Calculated properties

Q: What does DFT-HSE06 give for Se substituting for Cl in a sheet of ordered In₀.₅Al₀.₅Cl₃ (on 1 of 24 sublattice sites) (remark: doubtful)?
A: The conduction band minimum below the vacuum level is 5.70 eV.

Q: What does N12-SX give for K2CaBr4 [C2/m]?
A: The computed VBM–CBM gap is 5.41 eV.

Q: What does vdW-DF give for CsAlH₂(100) [Cmcm] (t_film = 5.9 Å) (remark: doubtful: it includes the strain energy of another functional's geometry)?
A: The E_surf is 0.39 J/m^2.

Task: estimate the DFT-PBEsol result for TaRhNi₄ [F4̄3m].
Answer: mean atomic volume 11.8 Å^3/atom

Q: What does DFT-PBEsol give for the (100) surface of SrCuGe [I41md] (8.6 Å film)?
A: The D(E) averaged from about 0.2 eV below to about 0.2 eV above EF is 0.566 states/eV per atom.

Task: estimate the DFT-PBEsol result for Se substituting for Cl in SrH₁₂O₆Cl₂ [P321] (on 1 of 4 sublattice sites).
Answer: cell spin magnetic moment 1 μB and maximum local spin moment 0.470 μB

Task: estimate the optB86b-vdW result for MnHgTe2 [R-3m].
Answer: D(E) averaged from about 0.4 eV below to about 0.4 eV above EF 0.564 states/eV per atom, spin polarization around the Fermi energy -5.47 % and maximum local spin moment 3.133 μB

Q: What does DFT-r2SCAN give for Ni3Bi2Te2 [C2/m]?
A: The lattice parameter a is 12.46 Å, the b lattice parameter is 4.053 Å, the unit-cell parameter c is 6.773 Å, the D_calc is 9.640 g cm⁻³, the mean NN distance is 2.615 Å and the lattice angle β of the conventional cell is 121.2 degrees.

Q: What does r2SCAN+D3(BJ) give for a sheet of AgS₂ [Fmmm] (1L nanosheet)?
A: The computed VBM–CBM gap is 0.64 eV.

Q: What does WC give for a neutral vacancy on the Te sublattice (site 2 of 3) in Sc₅Te₈ [C2/m] (26-atom cell, Sc-rich growth conditions) (remark: doubtful: it includes the strain energy of another functional's geometry)?
A: The E_f is -0.56 eV.

Q: What does SCAN+rVV10 give for the (001) surface of SrSnF6 [Fm-3m] (4.4 Å film)?
A: The ionization potential is 9.10 eV.

Q: What does PET-OMat-S (machine-learned potential) give for a neutral vacancy on the Ni sublattice in Rh₂NiInC [P4/mmm] (pure-element reservoirs, 30-atom supercell)?
A: The E_f is 0.60 eV.

Task: estimate the DFT-r2SCAN result for ScFeAl [Amm2].
Answer: lattice parameter a 8.432 Å, b lattice parameter 5.201 Å and unit-cell parameter c 8.868 Å

Q: What does DFT-HSE06 give for Nb₂V₃Al(101̄0) [P6₃/mmc] (t_film = 12.7 Å)?
A: The D(E) averaged from about 0.2 eV below to about 0.2 eV above EF is 0.778 states/eV per atom.

Q: What does optPBE-vdW give for P substituting for Si (site 9 of 10) in Sn₃GeSi₁₀ [Cm] (on 1 of 50 sublattice sites) (remark: doubtful: it includes the strain energy of another functional's geometry)?
A: The substitutional energy is 0.54 eV.

Q: What does TASK give for Fe₁₃Si₂(100) [C2/m] (t_film = 11.3 Å)?
A: The net spin moment is 2.31 μB/atom.

Task: estimate the DFT (LDA) result for a (001) film of Ti₂Rh₃ (thickness ≈ 8 Å, Ni substituted for the outermost Rh).
Answer: D(E) averaged from about 0.2 eV below to about 0.2 eV above EF 1.432 states/eV per atom

Q: What does r2SCAN+rVV10 give for Ti₂GeN [R3̄m]?
A: The D(E) averaged from about 0.4 eV below to about 0.4 eV above EF is 0.639 states/eV per atom.

Task: estimate the rVV10 result for orange HgI₂ [I4₁/amd].
Answer: direction-averaged hole mass mh (harmonic mean) 0.408 m_e
When HgI2 (phase not stated) is measured, the hole mass is 1.55 m_e (along c, polaron mass, at 5 K or lower, cyclotron resonance).

Q: What does DFT (LDA) give for Sb substituting for Hf in Ba₄HfO₆ [R3̄c] (on 1 of 4 sublattice sites)?
A: The cell spin magnetic moment is 0.993 μB and the maximum local spin moment is 0.200 μB.

Q: What does PET-MAD-S 1.6 (machine-learned potential) give for ordered LaSi₀.₈₇₅Ge₀.₁₂₅ [Cm]?
A: The VRH shear modulus G is 29.93 GPa, the Young's modulus (Voigt–Reuss–Hill average) is 76.87 GPa, the highest Gamma-point phonon wavenumber of the calculated cell is 276.8 cm⁻¹, the mixing enthalpy with respect to Cmcm LaGe and Cmcm LaSi is 2.696 meV atom⁻¹, the isotropic Poisson ratio (VRH) is 0.284 and the polycrystalline longitudinal elastic wave velocity vl is 4.217 km/s.

Task: estimate the DFT-PBEsol result for MgHgTeSe [Pm].
Answer: bulk modulus B 43 GPa

Q: What does DFT-HSE06 give for a neutral In-on-Zn antisite in Ca3Au4Zn2In2 [P-3m1] (33-atom cell, from the pure elements) (remark: doubtful: it includes the strain energy of another functional's geometry)?
A: The E_f is -0.15 eV.

Task: estimate the OFR2 result for a neutral vacancy on the Hf sublattice (15-fold site) in Hf₅AlSn₂ [C2/c] (pure-element reservoirs, 32-atom supercell) (remark: doubtful: it includes the strain energy of another functional's geometry).
Answer: E_f 2.62 eV